First-principles data

According to r²SCAN, monoclinic AlNb [#11] has a mean bond length between the Nb site and its 12 nearest neighbours of 2.893 Å.